- interstitial Co in amorphous Ga₂O₃, net charge +3, mean of per-cell minimum-energy sites: r²SCAN (remark: a learned potential made the glass) Q_B(Co) 1.52 e, M_tot 3 Bohr magnetons